tetragonal protactinium tetrachloride in I4_1/amd, tetragonal (at the lattice parameters of PaBr4) was studied in DFT (r2SCAN) (remark: without LO-TO splitting), where its highest Γ-point phonon frequency equals 269 cm-1.
Within SevenNet-l3i5+D3(BJ) (machine-learned potential), trigonal GaCaLiAs2 in P3m1, trigonal (-2.4% equibiaxial strain in (0001)) (remark: without LO-TO splitting) is found to have a highest Γ-point phonon frequency of 388 cm-1.
MnFeCo2Ni4 in C2/m was studied in PET-OMat-S (machine-learned potential) (remark: without LO-TO splitting), where its highest Γ-point phonon frequency equals 300 cm-1.
Within DFT-PBEsol, orthorhombic ordered GaP0.5As0.5 in Pmn2_1, orthorhombic (+2% equibiaxial strain in (001)) (remark: without LO-TO splitting) is found to have a highest Γ-point phonon frequency of 353 cm-1.
BiInGa2O6 in P-3m1 was studied in SevenNet-l3i5 (machine-learned potential) (remark: without LO-TO splitting), where its highest Γ-point phonon frequency equals 624 cm-1.
Within PBE+D3(BJ), Bi2S3 in R-3m (remark: without LO-TO splitting) is found to have a highest Γ-point phonon frequency of 264 cm-1.
Within PET-OMat-S (machine-learned potential), alpha-germanium telluride in R3m, rhombohedral (-1.6% equibiaxial strain in (11-20)) (remark: without LO-TO splitting) is found to have a highest Γ-point phonon frequency of 142 cm-1. As measured, unstrained GeTe (rhombohedral, R3m) has a highest zone-centre phonon of 123 cm⁻¹ (A1 mode, Raman).
hexagonal LaLi4Rb in P6/mmm, hexagonal (-3% [0001] uniaxial strain) was studied in DFT (LDA) (remark: without LO-TO splitting), where its highest Γ-point phonon frequency equals 309 cm-1.
Within MACE-MPA-0 (machine-learned potential), rhombohedral MgNa2Si2O6 in R-3, rhombohedral (remark: without LO-TO splitting) is found to have a highest Γ-point phonon frequency of 1020 cm-1.
Within PET-MAD-S 1.6 (machine-learned potential), trigonal PdPtRb4C4 in P-3m1, trigonal (+3% (0001) biaxial strain, out-of-plane dimension fixed) (remark: without LO-TO splitting) is found to have a highest Γ-point phonon frequency of 1803 cm-1.
rhombohedral rubidium germanium iodide was studied in DFT (LDA) (remark: without LO-TO splitting), where its highest Γ-point phonon frequency equals 111 cm-1.
Within DFT-PBE, monoclinic AlBN2 in Cm, monoclinic (remark: without LO-TO splitting) is found to have a highest Γ-point phonon frequency of 1120 cm-1.